DFT results

Be2Pb2P3Sb (space group C2), on the lattice of Be2Sn2P3Sb
functional: DFT-HSE06
N(E) within ~0.2 eV of E_F: 0.013 states/eV per atom

Cu3AuAl4 (space group P4/mmm), on the lattice of Rh3AuAl4
functional: DFT (LDA)
N(E) within ~0.2 eV of E_F: 0.306 states/eV per atom

Sn4SiGe3 (space group Pmm2), +2.25% shear strain between [001] and [100]
functional: DFT-r2SCAN
N(E) within ~0.2 eV of E_F: 0.069 states/eV per atom
strain-induced change in total energy: 1.726 meV per atom
shearing stress: 0.868 GPa

Heusler MnIr2Al
functional: r2SCAN+rVV10
N(E) within ~0.2 eV of E_F: 0.559 states/eV per atom
⟨v_F⟩: 3.319 10⁵ m/s
spin polarization around the Fermi energy: 89.17 %
maximum site-projected spin moment: 3.682 μB